Formula; Space group; Case; Method; Calculated largest energy gap near the Fermi level [eV]; Calculated energy separation between the highest filled and lowest empty states [eV]
As3B4Sb; Cm, no. 8; -; PBEsol; 0.778; 0.778
Ag2LiNaO2; C2/c, no. 15; -; LDA; 1.044; 1.044
AlGaIn2O6; P-6m2, no. 187; neutral O monovacancy (next to 1 Ga and 3 In), 30-atom host supercell; PBEsol; 0.616; 0.440
ordered Ge0.5Si0.5O2; C2, no. 5; Sb substituting for Ge, 1-in-6 replacement; PBEsol; 1.945; 0.546
Bi3SbTe6; Cm; -; HSE06@PBE; 0.434; 0.434
K2PtF6; P-3; neutral H interstitial, 27-atom cell; WC; 0.940; 0.940
antifluorite Na2Se; -; K substituting for Na, 1-in-32 replacement; HSE06@PBE; 2.861; 2.861
MoSeTe; P-6m2, no. 187; W substituting for Mo (next to 6 Se), 1-in-8 replacement; rev-vdW-DF2; 0.607; 0.607